Calculated properties

Task: estimate the r²SCAN result for the titanium-vacancy pair (TiHf–VO) in monoclinic HfO2 (space group #14) (on O bonded to 4 Hf at 2.20 Å on average, magnetization 1 μB per cell at charge -1 and 2 μB per cell at charge -2) (remark: from an extrapolated curve; such barriers missed their lab check, and real ones can be far lower).
Answer: Marcus capture barrier (electron capture at charge -1) 0.06 eV

Task: estimate the HSE result for the aluminum-chromium pair (Al_Si–Cr_i) in diamond cubic Si (spin-polarized, total moment 4 μB at charge state +1 and 5 μB at charge state 0) (remark: the carrier changes its orbital on the way; such barriers missed their lab check, and real ones can be far lower).
Answer: Marcus capture barrier (electron capture at charge +1) 2.27 eV and Marcus capture barrier (hole capture at charge 0) 0.16 eV

Q: What does r²SCAN give for the magnesium-vacancy pair (MgSi–VO) in alpha-quartz O2Si (space group #154) (spin-polarized, total moment 1 μB at charge state +1 and 0 μB at charge state 0) (remark: such barriers missed their lab check, and real ones can be far lower)?
A: The Marcus capture barrier (hole capture at charge 0) is 0.00 eV.

Task: estimate the HISS result for an arsenic dopant on an aluminum site (AsAl) in sapphire (Al2O3) (spin-polarized, total moment 0 μB at charge state 0 and 1 μB at charge state -1) (remark: other motions may carry the capture; such barriers missed their lab check, and real ones can be far lower).
Answer: Marcus capture barrier (hole capture at charge -1) 1.62 eV

Task: estimate the DD-r2SCAN result for a ruthenium dopant on a titanium site (RuTi) in rutile O2Ti (space group #136) (spin-polarized, total moment 2 μB at charge state +2 and 3 μB at charge state +1) (remark: depends on the cell's size; from an extrapolated curve; such barriers missed their lab check, and real ones can be far lower).
Answer: Marcus capture barrier (electron capture at charge +2) 1.54 eV

Q: What does HISS give for an aluminum-on-nitrogen antisite defect (AlN) in wurtzite AlN (net magnetization 1 μB (q = +3), 0 μB (q = +2), metastable geometry for q = +2) (remark: one charge is never the lowest (negative U); such barriers missed their lab check, and real ones can be far lower)?
A: The Marcus capture barrier (electron capture at charge +3) is 1.99 eV, the classical capture barrier from the configuration-coordinate curves (hole capture at charge +2) is 1.48 eV and the Marcus capture barrier (hole capture at charge +2) is 1.24 eV.

Task: estimate the HSE result for the fluorine-hydrogen pair (F_O–H_i) in HfO4Zr (space group #7) (O site, 1 Hf + 2 Zr neighbours at a mean 2.11 Å, net moment 1 μB at charge -1 and 0 μB at charge -2) (remark: one charge is never the lowest (negative U); one vibration describes it poorly; the host also self-traps holes; from an extrapolated curve; such barriers missed their lab check, and real ones can be far lower).
Answer: Marcus capture barrier (hole capture at charge -2) 1.53 eV

Q: What does HSE give for Zn on Ga's site next to a vacancy of Ga in InGaZnO4 (space group P2/m) (with its cations ordered, net spin 3 μB at charge +1 and 2 μB at charge 0, in a metastable form at charge +1) (remark: the same atoms are lower as another defect; the carrier changes its orbital on the way; such barriers missed their lab check, and real ones can be far lower)?
A: The Marcus capture barrier (electron capture at charge +1) is 1.02 eV and the Marcus capture barrier (hole capture at charge 0) is 0.04 eV.

Q: What does DD-r2SCAN give for an arsenic dopant on an oxygen site (AsO) in monoclinic O2Zr (space group #14) (on O bonded to 3 Zr at 2.09 Å on average, magnetization 0 μB per cell at charge +7 and 1 μB per cell at charge +6) (remark: it has rearranged away from the named sites; one charge is never the lowest (negative U); an unsure charge correction; the carrier changes its orbital on the way; one vibration describes it poorly; such barriers missed their lab check, and real ones can be far lower)?
A: The Marcus capture barrier (electron capture at charge +7) is 0.12 eV.

Q: What does r²SCAN give for Li on Ga's site in zinc-blende GaP (space group F-43m) (net spin 1 μB at charge -1 and 0 μB at charge -2) (remark: depends on the cell's size; such barriers missed their lab check, and real ones can be far lower)?
A: The Marcus capture barrier (hole capture at charge -2) is 0.27 eV.